First-principles data

GGA-PBEsol run on orthorhombic NiSi (Pnma, no. 62), random substitution of silicon by germanium, 24% of Si sites, equivalent to 12.0 per 100 total lattice sites finished: root-mean-square displacement of the atoms from their lattice sites = 0.05 Å, largest principal strain against the perfect crystal at equal volume (in any cell, uncertain by up to 2 points) = 0.6 %